Calculated properties

At the DFT (r2SCAN) level, Eu1 O6 Ra2 Te1 (#225) shows a 5p-projected electron count per Te site in the occupied bands of 1.3, an occupied Te 5p band centre relative to E_F of -8.29 eV, a 2p-projected electron count per O site in the occupied bands of 4.9 and an occupied O 2p band centre relative to E_F of -5.31 eV.

At the r²SCAN+rVV10 level, C16H10F8I2O3S (#2) shows a 2p-projected electron count per C site in the occupied bands of 2.5, a carbon 2p band centre (filled states only, valence band top at zero) of -5.69 eV, a 1s-projected electron count per H site in the occupied bands of 0.6, a hydrogen 1s band centre (filled states only, valence band top at zero) of -5.78 eV, a 2p-projected electron count per O site in the occupied bands of 4.7 and an oxygen 2p band centre (filled states only, valence band top at zero) of -4.61 eV.

According to DFT (r2SCAN), As1 Ge4 Th5 (#87) has a 6d-projected electron count per Th site in the occupied bands of 2.6, a 5f-projected electron count per Th site in the occupied bands of 0.4, an occupied Th 5f band centre relative to E_F of -1.45 eV, a 4s-projected electron count per Ge site in the occupied bands of 1.3, an occupied Ge 4s band centre relative to E_F of -7.89 eV and a 4p-projected electron count per Ge site in the occupied bands of 3.0.

According to DFT (r2SCAN), DyMnCu4P3 (Pnma) has a 5d-projected electron count per Dy site in the occupied bands of 2.4, a 3d-projected electron count per Mn site in the occupied bands of 5.6, an occupied Mn 3d band centre relative to E_F of -3.53 eV, a 3d-projected electron count per Cu site in the occupied bands of 9.7, an occupied Cu 3d band centre relative to E_F of -3.94 eV and a 3p-projected electron count per P site in the occupied bands of 4.2.

According to DFT (r2SCAN), F5 La1 Zn1 (#15) has a 5d-projected electron count per La site in the occupied bands of 0.9, a lanthanum 5d band centre (filled states only, valence band top at zero) of -3.06 eV, a 4f-projected electron count per La site in the occupied bands of 0.2, a lanthanum 4f band centre (filled states only, valence band top at zero) of -2.34 eV, a 3d-projected electron count per Zn site in the occupied bands of 10 and a zinc 3d band centre (filled states only, valence band top at zero) of -2.88 eV.

According to DFT (r2SCAN), TbPt2In (P63/mmc) has a 5p-projected electron count per In site in the occupied bands of 2.1 and an occupied In 5p band centre relative to E_F of -3.53 eV.

At the DFT (r2SCAN) level, Ir2 La3 O1 (#15) shows a 5d-projected electron count per La site in the occupied bands of 1.9, an occupied La 5d band centre relative to E_F of -2.91 eV, a 4f-projected electron count per La site in the occupied bands of 0.2, an occupied La 4f band centre relative to E_F of -2.46 eV, a 5d-projected electron count per Ir site in the occupied bands of 8.1 and an occupied Ir 5d band centre relative to E_F of -2.47 eV.

At the DFT (r2SCAN) level, Ca1 Ge4 O9 (#5) shows a 4s-projected electron count per Ge site in the occupied bands of 0.6, a germanium 4s band centre (filled states only, valence band top at zero) of -7.28 eV, a 4p-projected electron count per Ge site in the occupied bands of 1.0, a germanium 4p band centre (filled states only, valence band top at zero) of -4.08 eV, a 2p-projected electron count per O site in the occupied bands of 5.0 and an oxygen 2p band centre (filled states only, valence band top at zero) of -2.25 eV.

At the DFT (r2SCAN) level, Ti6C5O (C2/m) shows a 3d-projected electron count per Ti site in the occupied bands of 2.7, an occupied Ti 3d band centre relative to E_F of -3.64 eV, a 2p-projected electron count per C site in the occupied bands of 3.4, an occupied C 2p band centre relative to E_F of -3.54 eV, a 2p-projected electron count per O site in the occupied bands of 5.0 and an occupied O 2p band centre relative to E_F of -6.47 eV.

At the r²SCAN+rVV10 level, Ba7 Pt3 Sr1 (#8) shows a 5p-projected electron count per Ba site in the occupied bands of 6.0, an occupied Ba 5p band centre relative to E_F of -14.34 eV, a 5d-projected electron count per Pt site in the occupied bands of 9.5 and an occupied Pt 5d band centre relative to E_F of -3.10 eV.

According to DFT (r2SCAN), Ba1 Fe3 Ge2 (#194) has a 4p-projected electron count per Ge site in the occupied bands of 3.5 and an occupied Ge 4p band centre relative to E_F of -2.99 eV.

At the DFT (r2SCAN) level, Be13 La1 (#226) shows a 5d-projected electron count per La site in the occupied bands of 2.2, an occupied La 5d band centre relative to E_F of -2.50 eV, a 4f-projected electron count per La site in the occupied bands of 0.1 and an occupied La 4f band centre relative to E_F of -2.04 eV.

At the r²SCAN+rVV10 level, Ca3 Hg1 I8 (#166) shows a 5d-projected electron count per Hg site in the occupied bands of 10, a mercury 5d band centre (filled states only, valence band top at zero) of -5.88 eV, a 5p-projected electron count per I site in the occupied bands of 5.6 and an iodine 5p band centre (filled states only, valence band top at zero) of -1.38 eV.

At the DFT (r2SCAN) level, Ga3 Sc2 (#43) shows a 3d-projected electron count per Sc site in the occupied bands of 1.9, an occupied Sc 3d band centre relative to E_F of -1.65 eV, a 4s-projected electron count per Ga site in the occupied bands of 1.1, an occupied Ga 4s band centre relative to E_F of -6.54 eV, a 4p-projected electron count per Ga site in the occupied bands of 2.3 and an occupied Ga 4p band centre relative to E_F of -3.13 eV.

At the DFT (r2SCAN) level, In1 La2 Sn1 (#38) shows a 5p-projected electron count per In site in the occupied bands of 2.2, an occupied In 5p band centre relative to E_F of -1.61 eV, a 5s-projected electron count per Sn site in the occupied bands of 1.3, an occupied Sn 5s band centre relative to E_F of -7.25 eV, a 5p-projected electron count per Sn site in the occupied bands of 2.9 and an occupied Sn 5p band centre relative to E_F of -1.92 eV.

According to DFT (r2SCAN), H3 O6 Rb1 Se2 (#19) has a 2p-projected electron count per O site in the occupied bands of 4.9 and an oxygen 2p band centre (filled states only, valence band top at zero) of -2.94 eV.

According to DFT (r2SCAN), Al5 Mn1 Pd6 (#65) has a 3d-projected electron count per Mn site in the occupied bands of 5.4, an occupied Mn 3d band centre relative to E_F of -3.46 eV, a 4d-projected electron count per Pd site in the occupied bands of 9.4, an occupied Pd 4d band centre relative to E_F of -4.00 eV, a 3p-projected electron count per Al site in the occupied bands of 2.2 and an occupied Al 3p band centre relative to E_F of -4.15 eV.

According to r²SCAN+rVV10, alpha-Cu(H2PO2)2 has a 3d-projected electron count per Cu site in the occupied bands of 9.2, a copper 3d band centre (filled states only, valence band top at zero) of -1.67 eV, a 1s-projected electron count per H site in the occupied bands of 1.0, a hydrogen 1s band centre (filled states only, valence band top at zero) of -4.91 eV, a 3p-projected electron count per P site in the occupied bands of 1.9 and a phosphorus 3p band centre (filled states only, valence band top at zero) of -5.76 eV.

According to DFT (r2SCAN), Ag8AlSn2 (P-1) has a 5p-projected electron count per Sn site in the occupied bands of 3.1 and an occupied Sn 5p band centre relative to E_F of -3.57 eV.

At the r²SCAN+rVV10 level, Cr1 P2 Rb1 S5 Se2 (#5) shows a 4p-projected electron count per Rb site in the occupied bands of 6.0, a rubidium 4p band centre (filled states only, valence band top at zero) of -10.36 eV, a 3d-projected electron count per Cr site in the occupied bands of 4.7, a chromium 3d band centre (filled states only, valence band top at zero) of -1.85 eV, a 3p-projected electron count per P site in the occupied bands of 2.9 and a 4p-projected electron count per Se site in the occupied bands of 4.5.

At the r²SCAN+rVV10 level, C13H17N3O (#4) shows a 2p-projected electron count per C site in the occupied bands of 2.8, a carbon 2p band centre (filled states only, valence band top at zero) of -5.20 eV, a 1s-projected electron count per H site in the occupied bands of 0.7, a hydrogen 1s band centre (filled states only, valence band top at zero) of -5.58 eV, a 2p-projected electron count per O site in the occupied bands of 4.5 and an oxygen 2p band centre (filled states only, valence band top at zero) of -3.87 eV.

At the r²SCAN+rVV10 level, Bi6 In5 (#71) shows a 5s-projected electron count per In site in the occupied bands of 1.4, an occupied In 5s band centre relative to E_F of -4.67 eV, a 5p-projected electron count per In site in the occupied bands of 1.7, a 6s-projected electron count per Bi site in the occupied bands of 1.8, an occupied Bi 6s band centre relative to E_F of -10.73 eV and a 6p-projected electron count per Bi site in the occupied bands of 3.0.

According to DFT (r2SCAN), Au2 Ca3 Pd7 (#166) has a 4d-projected electron count per Pd site in the occupied bands of 9.5, an occupied Pd 4d band centre relative to E_F of -2.56 eV, a 5d-projected electron count per Au site in the occupied bands of 9.8 and an occupied Au 5d band centre relative to E_F of -4.36 eV.

According to DFT (r2SCAN), Ag3 Te1 (#221) has a 4d-projected electron count per Ag site in the occupied bands of 9.9, an occupied Ag 4d band centre relative to E_F of -4.87 eV, a 5s-projected electron count per Te site in the occupied bands of 1.9, an occupied Te 5s band centre relative to E_F of -12.02 eV, a 5p-projected electron count per Te site in the occupied bands of 4.7 and an occupied Te 5p band centre relative to E_F of -3.91 eV.

According to DFT (r2SCAN), C2 Co1 Tb1 (#38) has a 5d-projected electron count per Tb site in the occupied bands of 2.0, an occupied Tb 5d band centre relative to E_F of -3.85 eV, a 3d-projected electron count per Co site in the occupied bands of 7.8, an occupied Co 3d band centre relative to E_F of -1.83 eV, a 2p-projected electron count per C site in the occupied bands of 3.3 and an occupied C 2p band centre relative to E_F of -5.13 eV.

According to DFT (r2SCAN), In3 Na3 O8 Sn1 (#166) has a 5s-projected electron count per In site in the occupied bands of 0.6, an indium 5s band centre (filled states only, valence band top at zero) of -4.11 eV, a 5p-projected electron count per In site in the occupied bands of 0.7, an indium 5p band centre (filled states only, valence band top at zero) of -2.44 eV, a 5s-projected electron count per Sn site in the occupied bands of 0.7 and a tin 5s band centre (filled states only, valence band top at zero) of -5.40 eV.

According to DFT (r2SCAN), Ag1 Ge2 Y1 (#123) has a 4d-projected electron count per Y site in the occupied bands of 2.4, an occupied Y 4d band centre relative to E_F of -2.93 eV, a 4d-projected electron count per Ag site in the occupied bands of 9.8, an occupied Ag 4d band centre relative to E_F of -5.04 eV, a 4s-projected electron count per Ge site in the occupied bands of 1.5 and an occupied Ge 4s band centre relative to E_F of -8.31 eV.

At the DFT (r2SCAN) level, Ge1 La2 Ni4 Si3 (#115) shows a 4s-projected electron count per Ge site in the occupied bands of 1.4, an occupied Ge 4s band centre relative to E_F of -9.01 eV, a 4p-projected electron count per Ge site in the occupied bands of 2.9, an occupied Ge 4p band centre relative to E_F of -3.61 eV, a 3p-projected electron count per Si site in the occupied bands of 3.0 and an occupied Si 3p band centre relative to E_F of -3.16 eV.

At the DFT (r2SCAN) level, C3 Nb1 Ti2 (#62) shows a 3d-projected electron count per Ti site in the occupied bands of 2.7, a 4d-projected electron count per Nb site in the occupied bands of 3.9, a 2p-projected electron count per C site in the occupied bands of 3.3 and an occupied C 2p band centre relative to E_F of -3.77 eV.

According to r²SCAN+rVV10, Eu1 I6 Sn2 (#166) has a 5p-projected electron count per I site in the occupied bands of 5.2 and an iodine 5p band centre (filled states only, valence band top at zero) of -3.79 eV.

According to DFT (r2SCAN), Al1 Co1 Os1 Ti1 (#216) has a 3d-projected electron count per Ti site in the occupied bands of 2.8, a titanium 3d band centre (filled states only, valence band top at zero) of -2.71 eV, a 3d-projected electron count per Co site in the occupied bands of 7.9, a cobalt 3d band centre (filled states only, valence band top at zero) of -2.00 eV, a 5d-projected electron count per Os site in the occupied bands of 7.3 and an osmium 5d band centre (filled states only, valence band top at zero) of -2.93 eV.

According to DFT (r2SCAN), Ag1 K1 Np1 S3 (#63) has a 3p-projected electron count per K site in the occupied bands of 6.0, a potassium 3p band centre (filled states only, valence band top at zero) of -13.55 eV, a 4d-projected electron count per Ag site in the occupied bands of 9.7, a silver 4d band centre (filled states only, valence band top at zero) of -3.89 eV, a 6d-projected electron count per Np site in the occupied bands of 2.3 and a 5f-projected electron count per Np site in the occupied bands of 4.0.